{"formula": "MnIn(BO3)2", "sg": "P-1", "xc": "r2SCAN+U", "E_above_hull [meV atom⁻¹]": 10, "mass density [g/cm³]": 4.88}
{"formula": "BaHI2", "sg": "C2/m", "xc": "r2SCAN+rVV10", "average Bader charge of Ba [e]": 1.51, "average Bader charge of H [e]": -0.02, "average Bader charge of I [e]": -0.75}
{"formula": "Pd5SnTe2", "sg": "I4/mmm", "xc": "r2SCAN+rVV10", "DOS(EF) (with SOC) [per eV per atom]": 0.34}
{"formula": "C2H8Li2N8O8", "sg": "C2/c", "xc": "r2SCAN+rVV10", "E_form [eV atom⁻¹]": -0.58}